When the surface reaction in which Ir(cod)(Cp)* splits into Ir(cyclo[CCH2CH2CHCHCH2CH2CH])(Cp)* and H* on an Ir(211) slab (cod: 1,5-cyclooctadiene) is calculated with harmonic transition-state theory on r²SCAN+rVV10//rev-vdW-DF2 (remark: the same calculation in rev-vdW-DF2 missed its lab check on barriers; an adsorbate's ring lies on the surface, and has nearly left its metal; the barrier may be far too high, as the path may not begin at the reactant's lowest pose), the log10 of the forward rate constant in s⁻¹ at 200 °C is 2.5, the log10 of the forward rate constant in s⁻¹ at 300 °C is 4.3 and the log10 of the forward rate constant in s⁻¹ at 400 °C is 5.6.

When the dissociation of adsorbed MoO2I2 into adsorbed MoOI2 and O on Zn-precovered Mo(110) (14.3 Zn atoms per nm²) (surface cell area 1.12 nm²) is calculated with harmonic transition-state theory on optB88-vdW//rev-vdW-DF2 (remark: the same calculation in rev-vdW-DF2 missed its lab check on clean surfaces' barriers; an adsorbed state may be short-lived; it may split as it lands; DFT didn't follow the whole path; may be too fast, as any rise to the separated fragments isn't counted), the log10 of the forward rate constant in s⁻¹ at 200 °C is -0.2, the log10 of the forward rate constant in s⁻¹ at 300 °C is 2.0 and the log10 of the forward rate constant in s⁻¹ at 400 °C is 3.6.

We ran harmonic transition-state theory on r²SCAN+rVV10//rev-vdW-DF2 on the Rh(111) surface step CH3CH2I(a) → C2H5(a) + I(a) (1.9 MeCp/nm² preadsorbed) (surface cell area 1.57 nm²) (remark: the same calculation in rev-vdW-DF2 missed its lab check on clean surfaces' barriers; the slab's lower magnetic state isn't used) and found that its log10 of the forward rate constant in s⁻¹ at 200 °C is 9.7, its log10 of the forward rate constant in s⁻¹ at 300 °C is 10.3, its log10 of the forward rate constant in s⁻¹ at 400 °C is 10.7 and its log10 of the backward rate constant in site⁻¹ s⁻¹ at 300 °C and unit coverages is -2.6.

When Ni(tmeda)Cl2* + AlI3* → Ni(tmeda)Cl* + AlClI3* on the Al-terminated NiAl(100) surface (tmeda: tetramethylethylenediamine) is calculated with harmonic transition-state theory on optB88-vdW//rev-vdW-DF2 (remark: the same calculation in rev-vdW-DF2 missed its lab check on barriers; the barrier may be far too high, as the path may not begin at the reactant's lowest pose; only an estimate, as no saddle converged; further bonds break past the saddle), the log10 of the forward rate constant in s⁻¹ at 200 °C, per site at unit coverages is 9.1, the log10 of the forward rate constant in s⁻¹ at 300 °C, per site at unit coverages is 9.9 and the log10 of the forward rate constant in s⁻¹ at 400 °C, per site at unit coverages is 10.4.

We ran harmonic transition-state theory on RPBE//rev-vdW-DF2 on BHN(C(CH3)(NCH3))(CH3)* + H* formation from BH2N(C(CH3)(NCH3))(CH3)* on a (10-15)-oriented Ru surface (remark: a lower, chelated state may have been missed) and found that its log10 of the forward rate constant in s⁻¹ at 200 °C is 12.2, its log10 of the forward rate constant in s⁻¹ at 300 °C is 12.4 and its log10 of the forward rate constant in s⁻¹ at 400 °C is 12.5.

When the reaction Ti(CH3)Cl3* + Si* → Ti(CH3)Cl2* + SiCl* on Si/Ti-terminated C54-TiSi2(131) (axes a < b < c) is calculated with harmonic transition-state theory on optB88-vdW//rev-vdW-DF2 (remark: the same calculation in rev-vdW-DF2 missed its lab check on barriers; the barrier may be too low, as DFT didn't follow the whole path), the log10 of the forward rate constant in s⁻¹ at 200 °C, per site at unit coverages is 3.7, the log10 of the forward rate constant in s⁻¹ at 300 °C, per site at unit coverages is 5.5, the log10 of the forward rate constant in s⁻¹ at 400 °C, per site at unit coverages is 6.7 and the log10 of the backward rate constant in site⁻¹ s⁻¹ at 300 °C and unit coverages is 5.0.

When the surface step Al(C2H5)3Cl* + Cu* → Al(C2H5)2Cl* + Cu(C2H5)* on the Al/Cu-terminated (101) surface of θ-CuAl2 is calculated with harmonic transition-state theory on rev-vdW-DF2 (remark: this method missed its lab check on barriers; only an estimate, as no saddle converged), the log10 of the forward rate constant in s⁻¹ at 200 °C, per site at unit coverages is 9.2, the log10 of the forward rate constant in s⁻¹ at 300 °C, per site at unit coverages is 9.7, the log10 of the forward rate constant in s⁻¹ at 400 °C, per site at unit coverages is 9.9 and the log10 of the backward rate constant in site⁻¹ s⁻¹ at 300 °C and unit coverages is 4.7.

We ran harmonic transition-state theory on r²SCAN+rVV10//rev-vdW-DF2 on the surface reaction CH3N(CH3)CH2CH(a) → N(CH3)2(a) + CH2CH(a) on NiSi(010) terminated by both Ni and Si atoms (cell with b < a < c) (remark: the same calculation in rev-vdW-DF2 missed its lab check on barriers) and found that its log10 of the forward rate constant in s⁻¹ at 200 °C is 5.0, its log10 of the forward rate constant in s⁻¹ at 300 °C is 6.7, its log10 of the forward rate constant in s⁻¹ at 400 °C is 7.8 and its log10 of the backward rate constant in site⁻¹ s⁻¹ at 300 °C and unit coverages is -0.1.